Computed values

Task: estimate the HSE06 result for K2BaS2 [I4/mmm].
Answer: formation energy per atom -1.25 eV per atom

Q: What does PBEsol give for Al3Ni2Ti [P4/mmm, tetragonal]?
A: The formation energy per atom is -0.60 eV per atom.

Q: What does SevenNet-0 (machine-learned potential) give for ZrYF6 [Fm-3m, cubic]?
A: The formation energy per atom is -3.61 eV per atom.

Q: What does PBEsol give for Hg2MgSe3 [Cmc21, orthorhombic]?
A: The formation energy per atom is -0.53 eV per atom.

Q: What does r2SCAN give for BiTaNa2O6 [R3, rhombohedral]?
A: The formation energy per atom is -2.04 eV per atom.

Task: estimate the SCAN+rVV10 result for Ge2Si5C [Amm2].
Answer: formation energy per atom 0.28 eV per atom

Task: estimate the r2SCAN result for Al3NiPtCo [P4mm, tetragonal].
Answer: formation energy per atom -0.74 eV per atom

Task: estimate the PBEsol result for Bi2MgF8 [C2/m, monoclinic].
Answer: formation energy per atom -2.72 eV per atom

Task: estimate the PBEsol+D3(BJ) result for Zn3S2Te [P63mc, hexagonal].
Answer: formation energy per atom -0.50 eV per atom

Task: estimate the HSE06 result for AlGa2N2P [Cm, monoclinic].
Answer: formation energy per atom -0.60 eV per atom

Task: estimate the r2SCAN result for Ga5IrTi3 [P-62m, hexagonal].
Answer: formation energy per atom -0.55 eV per atom

Task: estimate the RPA@r2SCAN result for GaCsNH [P3m1, trigonal].
Answer: formation energy per atom -0.14 eV per atom

Task: estimate the PET-OMat-S (machine-learned potential) result for ZrLi2P2 [P-3m1, trigonal].
Answer: formation energy per atom -0.96 eV per atom

Q: What does LDA give for CGe4Si [P3m1] (remark: doubtful: it includes the strain energy of another functional's geometry)?
A: The formation energy per atom is 0.43 eV per atom.

Q: What does LAK give for beta-TiAl2O5 [Cmcm, orthorhombic] (remark: doubtful: it includes the strain energy of another functional's geometry)?
A: The formation energy per atom is -3.34 eV per atom.
Experimentally, TiAl2O5 (Cmcm) has a formation enthalpy of -2625.5 kJ/mol (298 K).

Q: What does r2SCAN+D3(BJ)-ATM give for ordered Mg0.25Cd0.75S0.75Se0.25 [Pm, monoclinic] (remark: doubtful: it includes the strain energy of another functional's geometry)?
A: The formation energy per atom is -1.03 eV per atom.

Task: estimate the PBEsol result for CaOF [C2/m, monoclinic].
Answer: formation energy per atom -3.03 eV per atom

Q: What does r2SCAN+rVV10 give for ordered SnCdS0.5TeSe0.5 [Pm, monoclinic]?
A: The formation energy per atom is -0.41 eV per atom.

Task: estimate the PBEsol result for In5ZrMg2 [C222, orthorhombic].
Answer: formation energy per atom -0.13 eV per atom

Q: What does MACE-MPA-0 (machine-learned potential) give for Sc2PC [R-3m, rhombohedral]?
A: The formation energy per atom is -0.90 eV per atom.

Task: estimate the r2SCAN+D3(BJ) result for N2Se3O [Cc].
Answer: formation energy per atom 0.42 eV per atom

Task: estimate the r2SCAN+SOC result for Ga3InN3Sb [P3m1, trigonal].
Answer: formation energy per atom -0.14 eV per atom

Q: What does PET-OMat-S (machine-learned potential) give for PtZn2SrGe [I4mm, tetragonal]?
A: The formation energy per atom is -0.56 eV per atom.

Q: What does PET-OMAD-S (machine-learned potential) give for Al2Cs2Sb2S [C2/m, monoclinic]?
A: The formation energy per atom is -0.67 eV per atom.

Q: What does r2SCAN give for Mg6S5Te [Cm, monoclinic]?
A: The formation energy per atom is -1.53 eV per atom.

Q: What does LAK give for TaSiC2 [R3m, rhombohedral]?
A: The formation energy per atom is 0.03 eV per atom.

Q: What does r2SCAN give for MgNa2BrClI2 [Immm, orthorhombic]?
A: The formation energy per atom is -1.66 eV per atom.

Q: What does MS1 give for FeInBr6 [P-1, triclinic] (remark: doubtful: it includes the strain energy of another functional's geometry)?
A: The formation energy per atom is -0.65 eV per atom.

Task: estimate the PET-MAD-S 1.6+D3(BJ) (machine-learned potential) result for ordered LaSe0.25S0.75At [Cm, monoclinic].
Answer: formation energy per atom -2.16 eV per atom

Task: estimate the r2SCAN result for PdTaS2 [P-6m2, hexagonal].
Answer: formation energy per atom -0.89 eV per atom

Q: What does OFR2 give for Sn2V2Y [I4/mmm, tetragonal]?
A: The formation energy per atom is -0.20 eV per atom.

Q: What does PBEsol give for Al2CuZnAg4 [Cmmm, orthorhombic]?
A: The formation energy per atom is -0.08 eV per atom.